Calculated properties

* trigonal NbW₂Mo₃C₆ (P3m1), +4.5% uniaxial strain along [11-20], other dimensions held: r²SCAN mean distance to the nearest neighbour 2.205 Å, shortest distance from Mo to its first shell of neighbours 2.178 Å, longest distance from Mo to its first shell of neighbours 2.264 Å
* HfTi2O6 (I4/mmm), on the lattice of HfZr2O6: PBEsol mean distance to the nearest neighbour 2.180 Å, mean distance from the Ti site to its 8 nearest neighbours 2.176 Å